First-principles data

| Compound | Space group | Theory | Electronic permittivity by r2SCAN |
|---|---|---|---|
| CuAl3P2Se2 | P-4m2 | r2SCAN | 7.15 |
| Ga2GeO5 | Pnnm, No. 58 | r2SCAN | 3.28 |
| Sc2MgO4 | Pnma, No. 62 | r2SCAN | 3.92 |
| ZnC4O4·2H2O | C2/c, No. 15 | r2SCAN | 2.84 |
| β-AlAsO4 | - | r2SCAN | 2.32 |
| MoMg3O6 | R-3, No. 148 | r2SCAN | 4.29 |
| In2CdCu2Se5 | C2221, No. 20 | r2SCAN | 11.99 |
| CuBC4N4 | P-43m | r2SCAN | 3.12 |
| double perovskite Ca2NaIO6 | - | r2SCAN | 3.18 |
| Pt3Ca2O8 | R-3m, No. 166 | r2SCAN | 5.20 |
| Ga2GeSe | I-42d, No. 122 | r2SCAN | 12.11 |
| Al3Na7O8 | P-1, No. 2 | r2SCAN | 2.53 |
| NbTaMgBa3O9 | P3m1, No. 156 | r2SCAN | 4.37 |
| Ca2Pb3O8 | R-3m | r2SCAN | 4.22 |